First-principles data

| compound | symmetry | system | method | remark | result |
|---|---|---|---|---|---|
| tetragonal MgO₆Sr₂W | - | Mn_Mg defect | r2SCAN with HSE06 band edges | further charges may be stable | number of unpaired electrons in the +3 charge state 2; number of unpaired electrons in the +2 charge state 3; number of unpaired electrons in the +1 charge state 4; number of unpaired electrons in the 0 charge state 5 |
| MoN₂ | P6₃/mmc | V_N defect | r2SCAN with HSE06 band edges | - | number of unpaired electrons in the +1 charge state 0.00; number of unpaired electrons in the 0 charge state 1; number of unpaired electrons in the -1 charge state 0.00; number of unpaired electrons in the -2 charge state 1 |